crystal; space group; case; method; theoretical bandgap [eV]; measured
WMo2S4Se2; No. 156; +2.25% uniaxial strain along [1-100], other dimensions held; PBE0@PBE; 1.62; -
4H-ZnS; No. 186; -; GLLB-SC; 3.51; band gap = 3.85 eV (4H)
BiBr3; No. 182; -3% biaxial strain in the (0001) plane; HSE06@PBE; 2.44; -
ordered Sn0.5Ge0.5O; No. 129; +4.5% biaxial strain in the (001) plane; r2SCAN+rVV10; 1.30; -